First-principles data

Calculations on the barium strontium rhenium oxide Ba2SrReO6 (space group R-3, no. 148) with DFT (r2SCAN) yield an unsigned quadrupole coupling constant (QCC) of Sr of 19.7 MHz, a highest Sr NQR frequency of 3.27 MHz, a V_zz at the Re nucleus of -23.4 ×10²¹ V/m², a η_Q(Re) of 0.01, an unsigned quadrupole coupling constant (QCC) of Re of 1098 MHz and a highest Re NQR frequency of 330 MHz. Calculations on the titanium manganese germanide Ti3Mn2Ge3 (space group P63/mcm, no. 193) with DFT (r2SCAN) yield an unsigned quadrupole coupling constant (QCC) of Mn of 24.1 MHz, a highest Mn NQR frequency of 7.22 MHz, a V_zz at the Ge nucleus of 9.20 ×10²¹ V/m², a η_Q(Ge) of 0.48, an unsigned quadrupole coupling constant (QCC) of Ge of 43.6 MHz and a highest Ge NQR frequency of 7.13 MHz.